1. hexagonal MoNbS2Se2 (P-6m2), vanadium on the molybdenum site, 1 of 4 replaced: GFN1-xTB (tight binding) (remark: doubtful: it relaxed to a cell whose proportions differ from the given one's by over 8%) average DOS within approximately ±0.4 eV of the Fermi level 0.817 states/eV per atom
2. rhombohedral LiFe6Ge4 (lithium iron germanide) (R-3m): DFT (PBE) average DOS within approximately ±0.4 eV of the Fermi level 0.674 states/eV per atom, spin polarisation near the Fermi level -31.06 %, maximum site-projected spin moment 1.983 Bohr magnetons
3. trigonal ordered Ga1.5Al0.5NAs (P3m1), V_As× defect (next to 3 Al and 1 Ga), supercell size: 32 atoms: vdW-DF-C09 (remark: doubtful) average DOS within approximately ±0.4 eV of the Fermi level 0.179 states/eV per atom
4. cubic Fe-Ag compound Fe3Ag (Pm-3m): DFT (PBEsol) average DOS within approximately ±0.4 eV of the Fermi level 0.983 states/eV per atom, spin polarisation near the Fermi level -51.96 %, Voigt–Reuss–Hill shear modulus 61.90 GPa, isotropic Young's modulus in the Voigt–Reuss–Hill (VRH) scheme 166.6 GPa, ω_max(Γ) of the simulation cell 278.7 1/cm, maximum site-projected spin moment 2.506 Bohr magnetons
5. monoclinic ordered MoSe0.75Te1.25 (Pm), P_Te defect (site 2 of 5), P doping level: 10%: DFT-LDA average DOS within approximately ±0.4 eV of the Fermi level 0.343 states/eV per atom
6. hexagonal La2TiMoN4 (lanthanum titanium molybdenum nitride) (P-6m2), S_N defect (next to 3 La, 1 N and 3 Ti), 1 of 16 replaced: DFT (PBEsol) average DOS within approximately ±0.4 eV of the Fermi level 0.295 states/eV per atom
7. Si2CGe (P-4m2), neutral C vacancy, under -1% of biaxial strain in the (001) plane (on the ordered crystal's own axes), 32-atom cell: DFT (PBEsol) average DOS within approximately ±0.4 eV of the Fermi level 0.298 states/eV per atom
8. trigonal In2GaTe3 (indium gallium telluride) (P-3m1), Te_In× defect, supercell size: 24 atoms: DFT (PBEsol) average DOS within approximately ±0.4 eV of the Fermi level 0.433 states/eV per atom
9. hexagonal molybdenum mononitride (P63/mmc): DFT (PBE) average DOS within approximately ±0.4 eV of the Fermi level 0.447 states/eV per atom
10. rhombohedral Ag-Cd compound AgCd (R-3m): DFT-LDA average DOS within approximately ±0.4 eV of the Fermi level 0.240 states/eV per atom
11. orthorhombic AgCuNi2Y4Mg2 (Amm2): DFT (PBEsol) average DOS within approximately ±0.4 eV of the Fermi level 0.765 states/eV per atom, MgY2NiAg–MgY2NiCu mixing energy (Cmmm endmembers as reference) 2.905 meV atom⁻¹
12. SnSiGe2 (P3m1), Sb substituting for Sn, under +2% of biaxial strain in the (0001) plane, 1 in 9: DFT (PBE) (remark: doubtful) average DOS within approximately ±0.4 eV of the Fermi level 0.137 states/eV per atom